According to r2SCAN, tetragonal FeGa₅ (I4/mcm, #140) has a cell volume per atom of 16.0 Å³ per atom.

According to HSE06, monoclinic Au₁₀Co₂InSn₃ (Cm, #8) (ferromagnetic) (remark: doubtful: it relaxed to a cell whose proportions differ from the given one's by over 8%) has a cell volume per atom of 18.2 Å³ per atom.

According to PBEsol, orthorhombic Ge₄Ni₄Ti₃ (Immm, #71) ((001) in-plane biaxial strain of -1%) has a cell volume per atom of 13.4 Å³ per atom.

At the r2SCAN level, tetragonal GeRu₈ (I4/mmm, #139) shows a cell volume per atom of 13.8 Å³ per atom.

According to PET-MAD-S 1.6 (machine-learned potential), orthorhombic Au₂I₄KTl (I222, #23) ((010) in-plane biaxial strain of -2.4%) has a cell volume per atom of 37.9 Å³ per atom.

According to PET-OMat-S (machine-learned potential), trigonal Ca₃Fe₂MgO₉ (P3̄m1, #164) has a cell volume per atom of 11.2 Å³ per atom.

According to SevenNet-l3i5 (machine-learned potential), orthorhombic HgInPdPt (Pmmm, #47) (under 4 GPa pressure) has a cell volume per atom of 17.6 Å³ per atom.

According to PBEsol, cubic Al₃Ga (Pm3̄m, #221) has a cell volume per atom of 16.4 Å³ per atom.

At the rev-vdW-DF2 level, trigonal Pt₃S₄Se₄Ti (P3m1, #156) (under 1 GPa pressure) shows a cell volume per atom of 19.5 Å³ per atom.

At the PBEsol level, hexagonal GaMg₄PbPt₂ (P6̄m2, #187) shows a cell volume per atom of 19.1 Å³ per atom.

At the MACE-MPA-0 (machine-learned potential) level, Ge5Si7C4 (Pm) (-1% uniaxial strain along [001]) shows a cell volume per atom of 15.6 Å³ per atom.

At the HSE06 level, orthorhombic AlAs₃Ga₃P (Pmm2, #25) shows a cell volume per atom of 22.3 Å³ per atom.